Calculated properties

[PBEsol ΔSCF on r2SCAN+rVV10 geometries] bare Pd(111), surface Pd atom (bonded to H and 9 Pd; level with the adsorbate-free surface's top heavy atom; one of 3 alike) beside the adsorbed product of the step SiH4 → SiH3* + H*, coverage 0.95 per nm² (remark: its lab check passed, but had no case like this; the product may have lower forms): EB(Pd 3d5/2) (EF = 0, calibrated to one experimental line) = 334.97 eV, binding energy offset of the palladium 3d5/2 photoemission peak from the substrate's own peak = -0.11 eV